DFT results

HCOOH* → COOH* + H* on EtCp-precovered Ru(0001) (1.9 EtCp/nm²), 1.59 nm² cell; harmonic transition-state theory on rev-vdW-DF2 (remark: this method missed its lab check on clean surfaces' barriers); log10(k_f/s⁻¹) at 200 °C: 10.1; log10(k_f/s⁻¹) at 300 °C: 10.5; log10(k_f/s⁻¹) at 400 °C: 10.9; log10 of the reverse rate coefficient in s⁻¹ per surface site at 300 °C, for unit coverages of the reacting species: 3.0
surface reaction RhCl(CO)2(ads) + BH2(ads) → Rh(CO)2(ads) + BH2Cl(ads) on Rh(111); harmonic transition-state theory on rev-vdW-DF2 (remark: this method missed its lab check on barriers); log10 of the forward rate constant in s⁻¹ at 200 °C, per site at unit coverages: 5.6; log10 of the forward rate constant in s⁻¹ at 300 °C, per site at unit coverages: 6.8; log10 of the forward rate constant in s⁻¹ at 400 °C, per site at unit coverages: 7.6; log10 of the reverse rate coefficient in s⁻¹ per surface site at 300 °C, for unit coverages of the reacting species: 8.5
C2H2* + O* → CHC* + OH* on Mo(321); harmonic transition-state theory on RPBE//rev-vdW-DF2; log10 of the forward rate constant in s⁻¹ at 200 °C, per site at unit coverages: -2.0; log10 of the forward rate constant in s⁻¹ at 300 °C, per site at unit coverages: 0.6; log10 of the forward rate constant in s⁻¹ at 400 °C, per site at unit coverages: 2.5; log10 of the reverse rate coefficient in s⁻¹ per surface site at 300 °C, for unit coverages of the reacting species: 4.1
1,3-CHD_ads → cyclo[CH2CHCHCHCHCH]_ads + H_ads on the (211) facet of Ir, chd: 1,3-cyclohexadiene; harmonic transition-state theory on rev-vdW-DF2 (remark: this method missed its lab check on barriers); log10(k_f/s⁻¹) at 200 °C: 8.4; log10(k_f/s⁻¹) at 300 °C: 9.2; log10(k_f/s⁻¹) at 400 °C: 9.7; log10 of the reverse rate coefficient in s⁻¹ per surface site at 300 °C, for unit coverages of the reacting species: 4.1; log10 of the reactive sticking probability at 300 °C: 0.0